DFT results

compound	symmetry	system	theory	remark	result
monoclinic Sr2CrSbO6	C2/m, #12	-	r2SCAN+SOC	-	m_orb(Cr) for M ∥ [1 0.51 0.73] -0.029 Bohr magnetons; m_orb(Cr) for M ∥ [−0.32 1 −0.78] -0.029 Bohr magnetons
SrAuZn2In	Imm2	-	r2SCAN meta-GGA	-	magnitude of CQ(Au) 137 MHz; highest pure quadrupole resonance frequency of gold 78.7 MHz
Y3Pd20P6	Fm-3m	-	r2SCAN meta-GGA	-	real part of the dielectric constant at a wavelength of 633 nm -1.7
rhombohedral Bi3SbTe6	R-3m, #166	valence-band holes	HSE06+SOC	-	Seebeck coefficient (1e+18 cm⁻³ doping, 900 K) 14 uV/K
tetragonal Ni6AlSb	P4/mmm, #123	-	r2SCAN+SOC	-	magnetocrystalline anisotropy K -0.035 MJ/m³; magnetic anisotropy energy (MAE) -0.0041 meV per magnetic atom
trigonal Ba3MgNb2O9	P-3m1, #164	cobalt dopant on a magnesium site (CoMg), growth conditions most conducive to defect formation	r2SCAN with HSE06 band edges	further charges may be stable	charge-state 0 formation energy (EF at the VB maximum) -0.01 eV
monoclinic Rb5Re2N6	C2/c, #15	-	r2SCAN meta-GGA	-	NN Re–N separation 1.77 Å; NN Rb–N separation 2.86 Å
In0.125Al0.625Ga0.25N/In0.1875Al0.8125N on AlN(10−10)	-	-	HSE06+SOC	this method failed a lab check: barrier for holes	valence band discontinuity ΔEv (positive if higher in In0.125Al0.625Ga0.25N) 0.192 eV
tetragonal Al2CS	P-4m2, #115	magnesium dopant on an aluminum site (MgAl)	DD-RSH-CAM	-	(1+/0) CTL above the VBM 0.54 eV; (1+/0) CTL below the CBM 0.99 eV
trigonal Cu2FeIrO4	P-3m1, #164	Mössbauer signal from 193Ir nuclei	r2SCAN meta-GGA	-	electric quadrupole splitting at the iridium nucleus 0.78 mm/s; principal component of the electric field gradient at the iridium site 5.07 ×10²¹ V/m²; quadrupole asymmetry parameter for iridium 0.06
anorthite (CaAl2Si2O8)	P-1, #2	valence-band holes	r2SCAN+SOC	The holes are so heavy that they may hop rather than move in bands, which the calculation assumes	peak thermoelectric power factor per relaxation time at 300 K 5.0 ×10¹⁰ W/(m K² s)
tetragonal Cs2HgI2F2	I4/mmm, #139	-	r2SCAN+rVV10	-	principal component of the electric field gradient at the mercury site -26.9 ×10²¹ V/m²; quadrupole asymmetry parameter for mercury 0.00